Relaxed structures from a DFT study of these cases:
- an O vacancy with added 2 H near the interface of amorphous HfO2 on amorphous Al2O3
- an O vacancy near the interface of amorphous HfO2 on amorphous Al2O3

They can include metastable forms and reference structures, such as a clean host or a free molecule. Learned potentials proposed many of the starting structures, and made any amorphous part.

A periodic cell (Al52H2Hf40O157, charge +1, net moment 1 μB), relaxed in HSE06:
251
Lattice="11 0 0 0 11 0 0 0 23.3476" pbc="T T T"
Al 3.318 7.153 0.021
O 0.755 4.509 0.154
Hf 0.057 6.548 0.245
Hf 1.192 9.495 0.33
Hf 4.695 2.278 0.43
O 2.408 0.167 0.522
O 9.669 3.074 0.51
O 3.769 5.445 0.531
O 7.138 7.246 0.624
Hf 8.166 1.835 0.779
Hf 8.076 8.931 1.048
Hf 4.526 9.982 0.973
O 10.065 8.229 1.149
O 1.74 7.606 1.186
O 4.423 7.808 1.341
O 8.591 10.98 1.458
O 7.467 4.98 1.596
O 0.984 1.937 1.668
Hf 5.366 5.8 1.847
O 6.33 9.806 1.785
O 4.404 1.119 1.994
O 5.063 3.734 1.954
O 10.185 5.634 2.016
Hf 0.065 3.761 2.14
O 0.877 9.882 2.34
O 7.065 1.752 2.619
O 3.43 9.914 2.648
Hf 2.337 0.701 2.725
O 1.641 4.41 3.039
Hf 2.914 7.985 3.087
Hf 10.676 8.358 3.143
O 8.47 9.036 3.149
Hf 8.458 5.286 3.329
O 3.927 6.271 3.35
Hf 7.413 10.879 3.333
O 9.546 3.501 3.544
O 6.61 6.471 3.499
Hf 5.292 2.606 3.659
O 1.187 7.204 3.739
O 3.479 1.797 4.116
O 9.461 6.989 4.185
O 7.084 3.98 4.327
O 1.248 0.851 4.417
O 8.959 0.572 4.495
O 4.516 4.223 4.575
Hf 2.61 5.111 4.577
Hf 7.514 7.959 4.738
O 6.365 9.755 4.697
Hf 8.387 2.52 5.048
O 3.275 8.483 4.987
O 10.787 9.162 4.994
O 6.454 1.599 5.2
Hf 10.761 0.123 5.479
Hf 5.8 5.568 5.499
O 1.866 3.512 5.565
O 7.823 6.034 5.676
O 5.792 7.571 5.859
Hf 2.613 1.608 6.041
Hf 4.692 9.297 6.023
O 1.444 6.071 6.09
Hf 10.629 7.21 6.093
O 4.168 0.259 6.155
O 10.324 2.085 6.195
O 10.152 5.145 6.176
O 8.562 8.66 6.242
O 3.913 5.664 6.606
O 1.409 0.034 6.811
O 4.291 2.777 6.818
O 8.192 3.216 6.895
Hf 0.693 4.145 7.07
Hf 5.658 1.301 7.241
O 6.352 5.022 7.4
O 0.992 8.206 7.361
O 9.908 10.668 7.425
Hf 8.468 5.156 7.468
O 7.726 0.886 7.606
Hf 7.943 9.887 7.615
Hf 2.649 6.958 7.668
O 5.902 10.168 7.676
O 1.702 2.46 7.86
O 9.617 6.98 7.852
O 3.757 8.698 7.877
Hf 9.461 1.834 8.09
Hf 4.695 4.206 8.181
O 1.67 5.298 8.449
Hf 0.661 9.981 8.365
O 10.099 3.85 8.474
O 4.02 0.959 8.78
O 5.964 2.701 8.856
O 4.143 5.964 9.255
O 0.036 0.854 9.388
O 8.415 9.257 9.387
Hf 4.328 10.065 9.412
O 8.35 5.554 9.537
Hf 2.171 1.731 9.699
O 2.155 10.425 9.687
O 3.55 3.497 9.769
Hf 9.448 7.357 9.861
O 0.056 8.676 9.902
O 8.937 2.178 10.015
O 5.794 8.566 9.976
O 2.335 7.28 10.141
Hf 2.353 5.158 10.323
O 5.895 0.096 10.402
O 1.189 3.53 10.489
Hf 9.436 4.103 10.542
Hf 5.352 2.071 10.726
O 10.673 5.923 10.784
Hf 4.483 7.331 10.777
Hf 7.242 9.678 11.071
O 3.641 9.119 11.219
Hf 10.171 0.939 11.324
O 3.589 1.423 11.309
O 5.55 4.134 11.398
H 6.559 4.143 11.414
Hf 1.511 8.971 11.364
H 7.855 3.916 11.523
O 8.34 7.849 11.491
O 8.266 0.278 11.749
O 1.204 1.366 11.728
O 10.247 2.916 12.081
O 3.499 5.838 12.083
O 10.921 10.107 12.065
Al 0.995 3.153 12.21
O 5.912 6.761 12.175
Al 10.851 6.067 12.549
O 6.318 1.899 12.613
O 1.058 7.408 12.73
Al 2.672 1.113 12.812
Al 5.225 5.258 12.771
O 1.115 4.867 12.898
O 9.305 5.452 13.018
Al 7.381 7.455 12.991
O 6.771 9.194 12.983
O 2.052 10.327 13.229
Al 7.981 1.252 13.291
O 2.293 2.833 13.416
Al 2.487 6.538 13.516
O 9.806 0.785 13.581
O 4.128 0.563 13.733
Al 0.254 10.638 13.835
O 6.552 4.572 13.862
Al 8.308 4.45 14.038
O 3.412 8.045 13.985
Al 5.547 1.457 14.146
O 8.537 2.73 14.221
Al 3.479 9.924 14.305
O 4.466 5.622 14.411
O 6.941 0.413 14.552
Al 1.609 4.025 14.691
Al 6.714 9.635 14.707
O 0.836 1.156 14.85
Al 10.187 2.106 14.825
O 6.543 7.408 14.825
Al 4.749 7.442 15.005
O 2.018 5.777 15.081
O 10.846 3.822 15.178
O 10.727 9.629 15.186
Al 5.489 4.445 15.272
O 5.016 9.45 15.287
O 5.252 2.67 15.461
O 8.409 5.156 15.74
O 8.126 9.195 15.685
Al 8.166 7.334 15.787
O 2.964 10.727 15.824
O 2.382 3.123 16.018
Al 2.125 1.28 16.055
O 9.956 7.052 16.116
O 9.622 1.224 16.264
Al 10.249 5.18 16.361
Al 9.268 10.416 16.355
Al 0.012 8.438 16.474
O 4.189 7.167 16.652
Al 2.313 6.236 16.826
O 5.857 4.88 16.937
Al 4.271 10.235 17.013
O 1.581 7.895 17.144
Al 5.545 2.267 17.241
O 0.721 5.473 17.308
O 7.249 2.856 17.393
Al 7.662 4.733 17.366
O 7.369 7.039 17.431
O 5.346 0.58 17.488
O 8.012 0.018 17.617
Al 8.544 1.683 17.552
O 10.33 9.69 17.608
Al 5.595 7.492 17.724
O 2.492 1.488 17.755
Al 2.539 3.322 17.803
O 9.558 4.398 17.886
O 3.173 5.093 17.931
O 5.485 9.206 17.908
O 2.935 10.023 18.241
O 4.427 3.093 18.423
Al 4.886 4.91 18.49
Al 6.735 10.299 18.576
Al 2.067 8.618 18.693
O 1.128 3.498 18.918
Al 0.155 5.022 18.99
O 9.165 2.054 19.131
O 7.622 5.125 19.12
O 5.298 6.539 19.145
Al 7.988 6.997 19.248
Al 10.662 10.354 19.219
Al 2.661 0.472 19.273
O 7.568 8.888 19.409
O 9.703 6.907 19.492
O 0.832 0.607 19.555
Al 8.806 3.829 19.59
O 0.642 8.97 19.675
O 1.099 6.234 19.949
O 3.027 7.901 19.955
O 6.672 0.412 20.076
Al 0.961 2.284 20.188
O 2.72 1.983 20.28
O 5.322 4.421 20.283
Al 3.946 3.192 20.424
O 9.424 10.762 20.375
Al 8.245 1.252 20.494
O 10.26 4.222 20.532
Al 10.982 7.535 20.455
O 3.76 10.637 20.552
O 7.806 3.007 20.827
Al 2.673 6.297 20.782
Al 5.733 6.1 20.96
O 7.244 7.034 20.965
O 2.957 4.523 21.131
Al 7.233 8.777 21.132
Al 3.968 8.874 21.139
Al 5.274 0.292 21.255
O 5.048 2.239 21.443
O 5.644 9.381 21.535
Al 6.378 3.488 21.631
O 4.321 6.958 21.708
O 0.472 2.413 21.908
Al 9.536 10.632 22.118
O 0.07 8.065 22.167
O 8.477 1.019 22.288
Al 10.379 3.872 22.345
O 6.43 5.107 22.374
O 1.943 6.346 22.439
O 8.37 9.317 22.405
O 9.452 5.532 22.725
O 3.123 8.959 22.791
Al 2.508 4.564 22.907
O 0.072 10.939 22.874
O 5.18 0.388 23.036
O 2.827 2.802 23.235
Al 1.347 1.562 23.276
O 6.619 2.737 23.294
Al 7.788 5.721 23.333

A periodic cell (Al52H2Hf40O157), relaxed in HSE06:
251
Lattice="11 0 0 0 11 0 0 0 23.3476" pbc="T T T"
Al 3.309 7.172 0.003
O 0.759 4.528 0.144
Hf 0.051 6.564 0.233
Hf 1.19 9.514 0.34
Hf 4.704 2.322 0.438
O 2.41 0.185 0.525
O 9.68 3.081 0.505
O 3.768 5.467 0.511
O 7.131 7.254 0.625
Hf 8.174 1.847 0.792
Hf 4.521 9.999 0.944
O 1.747 7.615 1.15
O 10.063 8.244 1.144
Hf 8.067 8.943 1.061
O 4.422 7.838 1.311
O 8.592 10.986 1.461
O 7.473 4.982 1.586
O 0.999 1.954 1.682
O 6.32 9.831 1.775
Hf 5.354 5.836 1.85
O 4.396 1.181 2.005
O 5.069 3.775 1.957
O 10.188 5.659 2.011
Hf 0.07 3.786 2.143
O 0.889 9.854 2.354
O 7.061 1.762 2.612
O 3.44 9.952 2.615
Hf 2.36 0.74 2.754
O 1.635 4.415 3.048
Hf 2.899 8.022 3.054
Hf 10.664 8.33 3.146
O 8.441 9.026 3.149
Hf 8.428 5.273 3.323
O 3.897 6.297 3.302
Hf 7.401 10.888 3.344
O 9.541 3.499 3.528
O 6.598 6.47 3.5
Hf 5.292 2.644 3.665
O 1.196 7.196 3.693
O 3.484 1.841 4.144
O 9.421 6.966 4.195
O 7.094 3.983 4.336
O 8.96 0.567 4.476
O 1.271 0.863 4.45
O 4.514 4.248 4.602
Hf 2.604 5.175 4.588
Hf 7.463 7.944 4.738
O 6.364 9.765 4.713
O 3.241 8.58 4.93
O 10.765 9.156 4.974
Hf 8.382 2.515 5.051
O 6.447 1.6 5.175
Hf 10.766 0.111 5.477
O 1.912 3.538 5.582
Hf 5.721 5.566 5.639
O 7.744 6.06 5.766
O 5.764 7.608 5.87
O 1.32 6.069 6.041
Hf 4.652 9.315 6.024
O 4.194 0.304 6.098
Hf 2.625 1.643 6.104
Hf 10.503 7.202 6.11
O 10.261 2.076 6.169
O 10.052 5.113 6.165
O 8.569 8.628 6.23
O 3.799 5.928 6.389
O 1.403 0.033 6.83
O 8.1 3.189 6.914
O 4.372 2.878 7.041
Hf 0.645 4.163 7.019
Hf 5.652 1.302 7.217
O 0.906 8.207 7.335
O 9.896 10.631 7.403
O 7.724 0.838 7.538
O 6.261 5.046 7.536
Hf 8.409 5.117 7.502
Hf 2.582 6.961 7.606
Hf 7.916 9.849 7.601
O 5.872 10.157 7.693
O 1.574 2.445 7.823
O 3.684 8.718 7.846
O 9.544 6.947 7.877
Hf 9.434 1.797 8.079
O 10.085 3.798 8.415
O 1.454 5.417 8.42
Hf 0.641 9.947 8.367
O 3.844 0.848 8.632
Hf 4.895 4.077 8.695
O 6.012 2.414 9.005
O 4.039 5.961 9.209
O 10.976 0.812 9.37
O 8.398 9.258 9.388
Hf 4.293 10.028 9.408
Hf 2.197 1.692 9.613
O 3.137 3.561 9.633
O 8.405 5.444 9.568
O 2.118 10.367 9.731
Hf 9.423 7.328 9.879
O 0.007 8.68 9.938
O 8.861 2.189 9.994
O 5.769 8.495 9.955
O 2.271 7.317 10.125
Hf 2.157 5.236 10.282
O 5.845 0.005 10.452
Hf 9.62 4.025 10.487
O 0.792 3.758 10.553
Hf 4.463 7.255 10.768
O 5.436 4.069 10.917
Hf 5.604 2.016 10.961
O 10.545 6.026 10.997
Hf 7.217 9.622 11.068
O 3.696 1.542 11.219
O 3.648 9.069 11.229
Hf 10.195 0.824 11.303
O 8.257 7.783 11.437
Hf 1.535 8.932 11.373
O 1.276 1.425 11.577
O 8.292 0.221 11.782
O 3.378 5.78 12.031
O 10.149 2.702 12.09
H 8.451 4.383 12.083
O 5.885 6.568 12.085
O 10.987 10.1 12.138
Al 0.855 3.145 12.233
Al 5.205 4.93 12.552
Al 2.757 1.198 12.711
O 6.568 2.014 12.711
Al 10.749 6.226 12.753
O 1.156 7.387 12.806
Al 7.371 7.231 12.91
O 6.831 9.066 12.973
O 0.695 4.763 13.085
O 2.136 10.455 13.24
Al 8.146 1.29 13.351
O 2.158 2.823 13.399
H 4.525 3.601 13.374
O 9.05 6.253 13.487
O 4.285 0.611 13.584
Al 2.719 6.587 13.585
O 9.864 0.749 13.677
O 6.599 4.647 13.819
Al 8.333 4.53 13.941
Al 0.349 10.665 13.904
O 3.539 8.16 13.956
Al 5.65 1.52 14.162
Al 3.62 10.005 14.242
O 8.648 2.807 14.282
O 4.47 5.814 14.345
O 7.036 0.418 14.534
Al 6.845 9.648 14.645
Al 1.545 4.056 14.681
O 6.765 7.305 14.71
Al 10.235 2.108 14.927
O 0.86 1.154 14.963
Al 4.911 7.492 14.956
Al 5.355 4.419 15.076
O 2.036 5.795 15.056
O 10.818 9.603 15.206
O 10.863 3.791 15.345
O 5.177 9.449 15.261
O 5.312 2.631 15.506
O 8.227 9.145 15.63
O 8.438 5.176 15.792
O 3.165 10.855 15.762
Al 8.212 7.269 15.86
Al 2.223 1.345 16.038
O 2.455 3.183 15.983
O 9.988 7.05 16.176
O 9.636 1.194 16.315
Al 10.259 5.166 16.43
Al 9.302 10.393 16.366
Al 0.051 8.431 16.499
O 4.274 7.23 16.6
O 5.821 4.832 16.835
Al 2.338 6.25 16.795
Al 4.328 10.29 17.027
O 1.629 7.905 17.14
Al 5.567 2.304 17.261
Al 7.597 4.678 17.306
O 0.766 5.488 17.318
O 7.281 2.844 17.431
O 7.335 7.116 17.436
O 5.392 0.617 17.571
Al 8.55 1.645 17.585
O 10.353 9.68 17.627
O 8.016 10.979 17.614
O 2.54 1.537 17.743
Al 5.585 7.55 17.742
Al 2.57 3.372 17.778
O 3.205 5.14 17.911
O 9.643 4.391 17.957
O 5.466 9.25 17.959
O 2.925 10.066 18.186
O 4.436 3.128 18.433
Al 4.918 4.939 18.44
Al 6.729 10.333 18.609
Al 2.095 8.649 18.68
O 1.194 3.513 18.935
Al 0.196 5.005 18.992
O 7.623 5.135 19.043
O 9.181 2.046 19.147
O 5.309 6.554 19.133
Al 7.967 7.017 19.238
Al 10.688 10.37 19.229
Al 2.687 0.503 19.25
O 7.543 8.911 19.434
O 0.858 0.631 19.537
O 9.674 6.975 19.508
Al 8.831 3.851 19.567
O 0.678 8.991 19.679
O 1.094 6.257 19.94
O 3.054 7.919 19.93
O 6.697 0.439 20.105
Al 0.998 2.295 20.199
O 2.752 1.985 20.295
O 5.35 4.442 20.268
Al 3.97 3.216 20.399
Al 10.981 7.561 20.447
O 9.45 10.77 20.387
Al 8.268 1.276 20.518
O 10.283 4.229 20.538
O 3.794 10.644 20.513
O 7.834 3.043 20.827
Al 2.676 6.316 20.761
Al 5.724 6.107 20.959
O 7.234 7.033 20.961
O 2.974 4.543 21.111
Al 3.979 8.891 21.131
Al 7.227 8.777 21.152
Al 5.281 0.324 21.259
O 5.066 2.266 21.43
Al 6.395 3.506 21.625
O 5.646 9.4 21.572
O 4.321 6.98 21.695
O 0.492 2.419 21.912
Al 9.537 10.632 22.13
O 0.062 8.085 22.16
O 8.489 1.029 22.298
Al 10.386 3.88 22.344
O 6.421 5.119 22.379
O 1.941 6.361 22.412
O 8.367 9.323 22.413
O 9.446 5.542 22.72
O 3.113 8.982 22.766
Al 2.511 4.586 22.889
O 0.066 10.951 22.89
O 5.165 0.429 23.034
O 2.835 2.828 23.232
Al 1.362 1.583 23.29
O 6.636 2.75 23.289
Al 7.783 5.731 23.331

A periodic cell (Al52Hf40O157, charge -2), relaxed in r2SCAN:
249
Lattice="11 0 0 0 11 0 0 0 23.3476" pbc="T T T"
O 0.789 4.481 0.123
Hf 0.082 6.532 0.192
Hf 4.706 2.183 0.447
Hf 1.427 9.395 0.438
O 9.719 3.042 0.508
O 3.807 5.395 0.494
O 7.265 7.23 0.575
O 2.551 0.158 0.694
Hf 8.206 1.831 0.813
Hf 8.107 8.918 1.049
O 1.794 7.42 1.121
Hf 4.397 9.94 1.119
O 10.15 8.224 1.16
O 4.488 7.751 1.303
O 8.652 10.992 1.482
O 7.459 4.923 1.579
O 0.997 1.879 1.717
O 6.366 9.775 1.768
O 5.062 3.7 1.937
Hf 5.286 5.765 1.917
O 10.162 5.586 1.999
O 4.496 1.131 2.105
Hf 0.065 3.712 2.117
O 1.078 9.705 2.498
O 7.128 1.791 2.682
Hf 2.409 0.666 2.853
O 1.689 4.384 2.914
Hf 2.83 8.115 2.854
O 8.476 9.013 3.147
Hf 10.698 8.264 3.164
O 3.69 9.977 3.179
Hf 8.455 5.255 3.277
O 3.893 6.364 3.331
Hf 7.392 10.863 3.276
O 9.547 3.461 3.534
O 6.626 6.463 3.489
O 1.212 7.074 3.6
Hf 5.252 2.641 3.686
O 3.393 1.938 4.125
O 9.408 6.944 4.195
O 7.1 4.031 4.368
Hf 2.483 5.272 4.429
O 8.888 0.533 4.532
O 1.198 0.866 4.455
O 4.493 4.314 4.5
Hf 7.437 7.974 4.709
O 6.348 9.798 4.673
O 10.766 9.134 4.985
Hf 8.347 2.51 5.055
O 6.375 1.675 5.27
O 3.037 8.229 5.355
Hf 10.7 0.1 5.496
O 1.792 3.636 5.525
Hf 5.724 5.613 5.527
O 5.654 7.637 5.745
O 7.724 6.171 5.827
O 1.223 6.152 5.917
Hf 4.576 9.419 5.873
O 4.056 0.345 6.035
Hf 2.507 1.724 6.068
Hf 10.338 7.258 6.149
O 10.194 2.065 6.175
O 10.004 5.167 6.232
O 8.537 8.693 6.208
O 3.839 5.69 6.596
O 4.187 2.854 6.812
O 1.325 0.091 6.865
O 8.11 3.226 6.926
Hf 0.666 4.317 7.048
Hf 2.565 7.261 7.13
Hf 5.54 1.354 7.251
O 0.757 8.276 7.35
O 6.239 5.033 7.433
O 9.814 10.706 7.425
Hf 8.337 5.146 7.546
O 5.8 10.186 7.514
Hf 7.838 9.94 7.572
O 7.616 0.933 7.708
O 1.544 2.562 7.824
O 3.636 8.849 7.846
O 9.419 6.998 7.927
Hf 9.378 1.889 8.104
Hf 4.544 4.293 8.221
O 1.627 5.591 8.331
Hf 0.553 10.017 8.408
O 10.1 3.891 8.462
O 3.79 0.917 8.576
O 5.774 2.739 8.891
O 8.314 9.351 9.348
O 10.929 0.92 9.385
O 4.16 5.977 9.436
Hf 4.213 10.105 9.431
Hf 2.16 1.75 9.603
O 3.204 3.569 9.639
O 8.32 5.455 9.621
O 2.049 10.457 9.73
Hf 9.344 7.423 9.904
O 5.665 8.596 9.962
O 10.943 8.734 9.951
O 8.833 2.329 10.058
Hf 2.254 5.35 10.224
O 5.856 0.141 10.259
O 2.247 7.381 10.377
O 0.823 3.926 10.548
Hf 9.649 4.173 10.525
Hf 5.479 2.197 10.866
Hf 4.391 7.382 10.895
Hf 7.135 9.754 11.02
O 10.397 6.147 11.064
O 3.66 1.446 11.193
Hf 10.153 0.981 11.325
O 3.6 9.245 11.278
O 8.085 7.878 11.351
Hf 1.461 9.007 11.437
O 5.204 3.982 11.53
O 1.254 1.555 11.592
O 8.277 0.279 11.753
O 10.917 10.222 12.078
O 10.199 2.863 12.153
Al 0.92 3.331 12.235
O 3.338 5.866 12.156
O 5.833 6.73 12.213
Al 2.705 1.228 12.707
O 6.447 1.867 12.681
Al 5.17 5.18 12.762
Al 10.396 6.259 12.878
Al 7.328 7.478 12.935
O 0.864 7.551 12.874
O 6.742 9.232 12.959
O 0.85 5 13.094
O 2.061 10.41 13.193
Al 8.042 1.191 13.377
O 2.275 2.958 13.351
Al 2.268 6.584 13.481
O 4.141 0.633 13.677
O 9.807 0.736 13.67
O 8.919 7.094 13.74
O 6.615 4.537 13.816
Al 8.395 4.401 13.882
Al 0.291 10.661 13.864
O 3.391 8.048 13.952
Al 5.6 1.428 14.175
Al 3.502 9.949 14.244
O 8.553 2.685 14.323
O 4.546 5.571 14.45
O 6.965 0.357 14.614
Al 1.618 4.077 14.7
O 6.592 7.441 14.744
Al 6.753 9.562 14.719
O 0.891 1.187 14.827
Al 10.218 2.092 14.878
Al 4.758 7.368 14.925
O 2.087 5.803 15.101
Al 5.6 4.407 15.248
O 10.828 9.626 15.22
O 10.895 3.768 15.261
O 5.033 9.453 15.255
O 5.318 2.636 15.48
Al 8.354 7.241 15.582
O 8.219 9.144 15.644
O 8.487 5.158 15.686
O 3.02 10.741 15.785
Al 2.191 1.294 16.022
O 2.452 3.136 15.991
O 10.096 7.005 16.156
O 9.727 1.178 16.322
Al 10.321 5.144 16.369
Al 9.327 10.368 16.366
Al 0.101 8.413 16.49
O 4.27 7.15 16.615
Al 2.402 6.216 16.83
O 5.933 4.852 16.924
Al 4.349 10.191 16.957
O 1.665 7.864 17.148
Al 5.622 2.232 17.247
Al 7.74 4.773 17.334
O 0.82 5.403 17.303
O 7.32 2.831 17.412
O 7.485 6.968 17.356
O 5.393 0.546 17.5
Al 8.61 1.651 17.57
Al 5.711 7.441 17.648
O 10.379 9.636 17.635
O 8.062 10.986 17.605
O 2.555 1.479 17.727
Al 2.594 3.315 17.784
O 9.618 4.363 17.877
O 5.591 9.16 17.855
O 3.258 5.08 17.951
O 3.014 9.991 18.189
O 4.491 3.059 18.413
Al 4.978 4.878 18.48
Al 6.805 10.259 18.582
Al 2.167 8.586 18.68
O 1.193 3.451 18.924
Al 0.213 4.979 18.976
O 7.687 5.096 19.114
O 5.426 6.514 19.102
Al 2.753 0.439 19.233
O 9.24 2.01 19.15
Al 8.077 6.975 19.196
Al 10.749 10.303 19.236
O 9.8 6.846 19.399
O 7.695 8.861 19.382
O 0.921 0.56 19.53
Al 8.855 3.793 19.584
O 0.747 8.923 19.676
O 1.189 6.187 19.896
O 3.15 7.833 19.891
O 6.773 0.375 20.092
Al 1.042 2.228 20.195
O 2.798 1.928 20.27
O 5.394 4.382 20.259
Al 4.029 3.136 20.393
Al 0.056 7.467 20.403
O 9.549 10.73 20.427
Al 8.345 1.206 20.535
O 10.312 4.209 20.513
O 3.85 10.587 20.494
Al 2.763 6.233 20.73
O 7.877 2.968 20.846
Al 5.85 6.062 20.923
O 7.359 7.008 20.936
O 3.025 4.452 21.104
Al 4.075 8.819 21.091
Al 7.365 8.753 21.121
Al 5.34 0.227 21.272
O 5.123 2.176 21.415
O 5.753 9.337 21.443
Al 6.431 3.431 21.638
O 4.423 6.894 21.665
O 0.519 2.372 21.902
O 0.021 7.95 22.1
Al 9.703 10.616 22.185
O 8.608 1.002 22.327
Al 10.425 3.838 22.324
O 6.508 5.059 22.334
O 2.012 6.301 22.362
O 8.465 9.332 22.415
O 9.473 5.448 22.712
O 3.184 8.896 22.676
Al 2.541 4.514 22.88
O 0.262 10.936 22.941
O 5.118 0.294 23.048
O 2.851 2.744 23.238
Al 1.366 1.473 23.328
O 6.633 2.665 23.303
Al 7.824 5.67 23.334
Al 3.395 7.106 23.301
